Compound & Symmetry & System & Method & Remark & Isotropic HFCC a$_{iso}$ of antimony-121 [MHz] & Axial hyperfine parameter b of ¹²¹Sb (A∥ = A$_{iso}$ + 2b) [MHz] \\
\hline
diamond cubic Si & Fd-3m & Sb on Si's site next to interstitial N, charge +1, spin 1/2, about Cs symmetry, nucleus: Sb with 4 Si at 2.57 to 2.67 Å, part of the defect, 3.32 Å from the atom with the most spin & PBEsol on HSE06 geometries & sensitive to the k-mesh; the isotropic part lacks core polarization; in a test radical the isotropic part was over 25% off the all-electron value & 618 & -13.2 \\
α-Al$_2$O$_3$ & R$\bar{3}$c, rhombohedral & Al-site Sb (Sb$_{Al}$), charge +1, spin 1/2, about C3 symmetry, nucleus: Sb with 6 O at 2.03 to 2.11 Å, part of the defect and with the most spin & DD-PBE0 on HSE06 geometries & this charge is never the stable one; the isotropic part lacks core polarization & 17543 & 57.0 \\
β-Si$_3$N$_4$ & - & N-site Sb (Sb$_{N}$), charge -1, spin 1/2, on the N site with 3 Si at a mean 1.74 Å, about Cs symmetry, nucleus: Sb with 3 Si at 2.36 to 2.39 Å, part of the defect, 2.36 Å from the atom with the most spin & r2SCAN on HSE06 geometries & this charge is never the stable one; the isotropic part lacks core polarization; in a test radical the isotropic part was over 25% off the all-electron value & -32.7 & -4.46 \\